formula; system; theory; remark; change in the potential step ΔV = V(vacuum above) − V(vacuum below) [mV]; switchable 2D polarization (half the absolute change in out-of-plane dipole moment per unit area) [pC/m]
antiparallel bilayer of CdI2-type ZnBr2 on SnS2 sliding from AbC AcB to AbC BaC stacking; stacking listed bottom to top, anions in uppercase, layers strained to a common in-plane lattice constant; HSE06-D3(BJ) on r2SCAN+rVV10 geometries; not checked against measurements; -6.5; 0.029